{"formula": "gas-phase reaction SiH2(NEt2)2 + NH3 → SiH2(NH2)(NEt2) + HNEt2", "xc": "r2SCAN-D4//PBE0-D3(BJ)", "remark": "not checked against measurements; the barrier from the reactants' complex may be much higher", "one-step enthalpic barrier at 298 K, measured from the isolated reactants [kJ mol⁻¹]": 99.5}
{"formula": "gas-phase reaction AlH2(NEt2) → AlH + HNEt2", "xc": "r2SCAN-D4//PBE0-D3(BJ)", "remark": "not checked against measurements; the program warned about an electronic state", "ΔH^‡(298 K), single step [kJ mol⁻¹]": 258.2}
{"formula": "gas-phase reaction SiH2Br2 → SiHBr + HBr", "xc": "ωB97M-V", "remark": "not checked against measurements", "ΔH^‡(298 K), single step [kJ mol⁻¹]": 270.9, "ΔG^‡ for one step at 298 K, 1 bar [kJ mol⁻¹]": 265, "ΔG^‡ for one step at 500 K, 1 bar [kJ mol⁻¹]": 262, "ΔG^‡ for one step at 700 K, 1 bar [kJ mol⁻¹]": 259, "molar entropy of activation for one step at 298 K and 1 bar [J/(mol K)]": 19}
{"formula": "gas-phase oxidative addition IrCp(CO) + H2 → IrH2Cp(CO)", "xc": "CCSD(T)//ωB97X-D3(BJ)", "remark": "the same calculation in ωB97M-V missed its lab check on activation energies; strong spin-orbit coupling is left out; its basis overbinds saddles with such heavy atoms, so the barrier is probably too low", "ΔH‡ (298 K, triplet path, vs. separated reactants) [kJ mol⁻¹]": 49.8}